Simulation summary

An O atom (bonded to 2 Ga and 1 Zn at 1.82 to 1.97 Å) (the higher in coupling of 2 such) in amorphous gallium zinc oxide with an atomic Ga:Zn ratio of 2:1 (undefected host, quenched structure no. 8) was studied in LAK on r²SCAN geometries (remark: such values missed their lab check; a learned potential made the glass), where its quadrupole coupling C_Q of ¹⁷O equals 5.56 MHz.